Crystal	Space group	System	Method	Remark	Suppression of the phonon thermal conductivity at 300 K [%]	Increase in inverse thermal conductivity at 300 K [m K/kW]
rhombohedral indium gallium zinc oxide	R3m	Au(Zn), modeled as ordered, 1 x 10^20 defects per cm^3 of charge +1, ignoring phonon scattering by free carriers, mean over all directions	HSE06 (partly with r2SCAN force constants) + T-matrix and Boltzmann transport	the same calculation in r2SCAN missed its lab check on dopants that give free carriers; the defect's scattering is probably a little low; the real, disordered material conducts heat much less well; probably a little high, from the phonon mesh	33	19
wurtzite zinc oxide	-	Ti(Zn), defects of charge +2 at 1×10²⁰ cm⁻³, no scattering by free electrons or holes, mean over crystal directions	r2SCAN + T-matrix and Boltzmann transport	this method missed its lab check on dopants that give free carriers; the defect's scattering is probably a little low	23	6.4
zincblende Ge0.5Si0.5	-	Se(Ge), ordered cell, defect charge +2, defect density 1e20 cm⁻³, scattering by free carriers not included	HSE06 (partly with r2SCAN force constants) + T-matrix and Boltzmann transport	the same calculation in r2SCAN missed its lab check on dopants that give free carriers; from a small supercell, whose images affect the defect strongly; the real, disordered material conducts heat much less well	25	2.5
C	Fd-3m	Co on C's site, charge +1, no free-carrier scattering, 1e20 defects/cm³	HSE06 (partly with r2SCAN force constants) + T-matrix and Boltzmann transport	the same calculation in r2SCAN missed its lab check on dopants that give free carriers; from a small supercell, whose images affect the defect strongly	74	1.1
zincblende silicon carbide	-	Cu(i), charge +1, defect conc. 1E20 cm-3, w/o free-carrier scattering	r2SCAN + T-matrix and Boltzmann transport	this method missed its lab check on dopants that give free carriers; the defect's scattering is probably a little low; may not be converged in the phonon mesh	55	2.4
monoclinic gallium oxide	-	Cu(i), defects of charge +1 at 1×10²⁰ cm⁻³, no scattering by free electrons or holes, mean over crystal directions	HSE06 (partly with r2SCAN force constants) + T-matrix and Boltzmann transport	the same calculation in r2SCAN missed its lab check on dopants that give free carriers; the defect's scattering is probably a little low; probably a little high, from the phonon mesh	15	11
zincblende aluminum arsenide	-	Fe(Al), neutral defect with 5 unpaired electrons, concentration 1 × 10²⁰ cm⁻³	HSE06 (partly with r2SCAN force constants) + T-matrix and Boltzmann transport	the same calculation in r2SCAN missed its lab check; leaves out scattering by the defect's spin or reorientation	48	9.3
wurtzite gallium nitride	-	Cu(i), defects of charge +1 at 1×10²⁰ cm⁻³, no scattering by free electrons or holes, mean over crystal directions	PBEsol (partly with r2SCAN force constants) + T-matrix and Boltzmann transport	the same calculation in r2SCAN missed its lab check on dopants that give free carriers; the defect's scattering is probably a little low	54	5.2
rutile tin dioxide	P42/mnm	P(Sn), defects of charge +1 at 1×10²⁰ cm⁻³, no scattering by free electrons or holes, mean over crystal directions	HSE06 (partly with r2SCAN force constants) + T-matrix and Boltzmann transport	the same calculation in r2SCAN missed its lab check on dopants that give free carriers; the defect's scattering is probably a little low	24	6.6
zincblende indium phosphide	F-43m	Nb(In), charge +2, defect conc. 1E20 cm-3, w/o free-carrier scattering	HSE06 (partly with r2SCAN force constants) + T-matrix and Boltzmann transport	the same calculation in r2SCAN missed its lab check on dopants that give free carriers; the defect's scattering is probably a little low; from a small supercell, whose images affect the defect strongly	64	25
cubic gallium phosphide	-	Zn(i), charge +2, defect conc. 1E20 cm-3, w/o free-carrier scattering	PBEsol (partly with r2SCAN force constants) + T-matrix and Boltzmann transport	the same calculation in r2SCAN missed its lab check on dopants that give free carriers; the defect's scattering is probably a little low	61	16
cubic magnesium oxide	Fm-3m	Sc(Mg), charge +1, defect conc. 1E20 cm-3, w/o free-carrier scattering	PBEsol (partly with r2SCAN force constants) + T-matrix and Boltzmann transport	the same calculation in r2SCAN missed its lab check on dopants that give free carriers; the defect's scattering is probably a little low	11	2.2